Calculated properties

r²SCAN run on Hf2ZnN [R-3m] finished: density of states N(E) averaged over approximately E_F ± 0.2 eV = 0.349 states/eV per atom, mean magnitude of the group velocity on the Fermi surface = 4.963 10⁵ m/s
GGA-PBEsol run on In5AsSb4 [R-3m] finished: density of states N(E) averaged over approximately E_F ± 0.2 eV = 0.594 states/eV per atom
GGA-PBEsol run on Nb2PdSi2 [P4/mbm], (100) surface plane, 19.1 Å film finished: density of states N(E) averaged over approximately E_F ± 0.2 eV = 0.703 states/eV per atom
GGA-PBEsol run on CrRu5Al4 [P4/mmm], (101) surface, 11.6 Å film finished: density of states N(E) averaged over approximately E_F ± 0.2 eV = 0.745 states/eV per atom, maximum local spin moment = 0.000 μ_B
r²SCAN+SOC run on Ba2SrPd [Immm] finished: density of states N(E) averaged over approximately E_F ± 0.2 eV = 0.625 states/eV per atom
GGA-PBEsol run on millerite (NiS) [R3m], (11-20) surface, 4.7 Å film finished: density of states N(E) averaged over approximately E_F ± 0.2 eV = 0.818 states/eV per atom
r²SCAN run on trinickel phosphide [Cmcm], (001) surface plane, 16.4 Å film finished: density of states N(E) averaged over approximately E_F ± 0.2 eV = 0.529 states/eV per atom
HSE run on LaPt2SnP [P4/nmm] finished: density of states N(E) averaged over approximately E_F ± 0.2 eV = 0.436 states/eV per atom
r²SCAN run on MgCo4Ga3 [R-3m], (11-20) surface plane, 8.1 Å film finished: density of states N(E) averaged over approximately E_F ± 0.2 eV = 0.767 states/eV per atom
r²SCAN run on CaPtZnAl2 [I4mm], (100) surface, 8.2 Å film finished: density of states N(E) averaged over approximately E_F ± 0.2 eV = 0.582 states/eV per atom
HSE run on Mg3La3Au2In [P-62m], (10-10) surface, 19.6 Å film finished: density of states N(E) averaged over approximately E_F ± 0.2 eV = 0.641 states/eV per atom
HSE run on Hf3Ru2Ni [P4/mmm], (110) surface plane, 9.0 Å film finished: density of states N(E) averaged over approximately E_F ± 0.2 eV = 0.614 states/eV per atom
HSE run on Sc2NiAg [P4/mmm] finished: density of states N(E) averaged over approximately E_F ± 0.2 eV = 0.582 states/eV per atom, mean magnitude of the group velocity on the Fermi surface = 6.207 10⁵ m/s
GGA-PBEsol run on Ni4Al, thin film exposing the (001) face, about 7 Å thick (remark: doubtful: a missing or small moment may come from starting with too little spin, or none) finished: density of states N(E) averaged over approximately E_F ± 0.2 eV = 1.622 states/eV per atom
r²SCAN+SOC run on Lu2Ni2In [P4/mbm] (remark: doubtful) finished: density of states N(E) averaged over approximately E_F ± 0.2 eV = 0.579 states/eV per atom
GGA-PBEsol run on W3GeSi5, (110) film, about 9 Å thick finished: density of states N(E) averaged over approximately E_F ± 0.2 eV = 0.486 states/eV per atom
WC run on SrMg5Pd2 [Immm] finished: density of states N(E) averaged over approximately E_F ± 0.2 eV = 0.501 states/eV per atom
optB86b-vdW run on MgLaAgIn [F-43m], (110) surface plane, 12.9 Å film finished: density of states N(E) averaged over approximately E_F ± 0.2 eV = 0.589 states/eV per atom
HSE run on RhNiSi4 [R-3m], (11-20) surface plane, 7.8 Å film finished: density of states N(E) averaged over approximately E_F ± 0.2 eV = 0.287 states/eV per atom
GGA-PBEsol run on Zr6InC [R-3], (11-20) surface plane, 4.3 Å film finished: density of states N(E) averaged over approximately E_F ± 0.2 eV = 1.034 states/eV per atom
GGA-PBEsol run on ScIrGa [P-62m], (10-10) surface plane, 6.1 Å film finished: density of states N(E) averaged over approximately E_F ± 0.2 eV = 0.584 states/eV per atom
DFT-LDA run on MnNiCu2 [I4/mmm], (100) surface plane, 3.5 Å film finished: density of states N(E) averaged over approximately E_F ± 0.2 eV = 0.614 states/eV per atom, near-E_F spin polarization = -44.66 %, maximum local spin moment = 3.638 μ_B
GGA-PBEsol run on Hf3Cu4Si2 [P-62m], (10-10) surface plane, 21.6 Å film finished: density of states N(E) averaged over approximately E_F ± 0.2 eV = 0.442 states/eV per atom
r²SCAN run on Ge2Te3 [R-3m], nanosheet, 1 layer finished: density of states N(E) averaged over approximately E_F ± 0.2 eV = 0.554 states/eV per atom
BLYP run on SrMg2Ag4 [I4/mmm], (100) surface plane, 14.3 Å film finished: density of states N(E) averaged over approximately E_F ± 0.2 eV = 0.445 states/eV per atom
DFT-LDA run on PuAl4 [Imma], (100) surface plane, 8.8 Å film (remark: not the ground state) finished: density of states N(E) averaged over approximately E_F ± 0.2 eV = 1.867 states/eV per atom, near-E_F spin polarization = 68.53 %, maximum local spin moment = 5.067 μ_B
HSE run on SrNiSi3 [I4mm], (100) surface, 12.4 Å film (remark: doubtful) finished: density of states N(E) averaged over approximately E_F ± 0.2 eV = 0.266 states/eV per atom
HSE run on Ru2Ir2CuAl3 [R-3m], (10-10) surface plane, 4.9 Å film finished: density of states N(E) averaged over approximately E_F ± 0.2 eV = 0.653 states/eV per atom
vdW-DF-C09 run on Ti3Ta2C4 [C2/m], (001) surface plane, 6.5 Å film finished: density of states N(E) averaged over approximately E_F ± 0.2 eV = 0.752 states/eV per atom
HSE run on LaUAs2 [P4/mmm] finished: density of states N(E) averaged over approximately E_F ± 0.2 eV = 0.364 states/eV per atom, near-E_F spin polarization = 68.42 %, maximum local spin moment = 2.518 μ_B
HSE run on Mg2Si [Pnma], (001) surface, 12.0 Å film finished: density of states N(E) averaged over approximately E_F ± 0.2 eV = 0.115 states/eV per atom
r²SCAN run on AgPSe [Pnma], (100) surface plane, 12.3 Å film finished: density of states N(E) averaged over approximately E_F ± 0.2 eV = 0.143 states/eV per atom